{"formula": "CClN", "sg": "Pmmn, orthorhombic", "case": "at 1.5 GPa", "xc": "DD-r²SCANH", "calculated electronic band gap [eV]": 9.18}
{"formula": "Cu5Cd2Al", "sg": "I4/mmm", "xc": "r2SCAN meta-GGA", "DOS near E_F (about ±0.2 eV) [states/eV per atom]": 0.230, "Voigt–Reuss–Hill shear modulus [GPa]": 44.70, "Young's modulus (Voigt–Reuss–Hill average) [GPa]": 119.3, "elastic stiffness constant C11 [GPa]": 199.8, "elastic stiffness constant C12 [GPa]": 47.46, "elastic stiffness constant C13 [GPa]": 111.1}